Calculated properties

Calculations on Hf(Al) in theta-Al₂O₃ (charge 0, spin 1/2, on the Al site with 6 O at a mean 1.93 Å, about Cs symmetry, nucleus: O with 3 Al at 1.80 to 1.99 Å and 1 Hf at 2.25 Å, 2.25 Å from the atom with the most spin, mean of 2 alike) with r2SCAN on HSE06 geometries (remark: in a test radical the isotropic part was over 25% off the all-electron value) yield an isotropic ¹⁷O hyperfine coupling a of -15.7 MHz and an axial ¹⁷O hyperfine coupling b (A∥ = a + 2b) of -1.41 MHz.